Calculated properties

formula, system, theory, remark, partial charge of the reacting Hf atom at the transition state from Bader analysis [e], partial charge of the reacting C atom at the transition state from Bader analysis [e]
a-HfO₂ with a surface OH coverage of 6.7 per nm², "reaction butanal → butanal* (bound by its C and its O), 1.19 nm² surface unit cell", r2SCAN+rVV10, one patch of a glass that a learned potential made, 2.73, 1.00